Simulation summary

DFT-PBEsol predicts that LaTaN2O (P21/c) has a volume of 13.0 Å³ per atom.

MACE-MPA-0 (machine-learned potential) gives Sc2Mn2Ga2C (C2/m) (remark: without LO-TO splitting) a highest zone-center phonon frequency of 599 cm⁻¹.

AM05 gives Ti2Ir2Zn (P4/mbm) (on the lattice of Hf2Ir2Zn) a density of states within about 0.2 eV of the Fermi level of 0.836 states/eV per atom.

DFT-PBEsol predicts that ScIrCoGe (F-43m) (remark: without LO-TO splitting) has a highest zone-center phonon frequency of 288 cm⁻¹.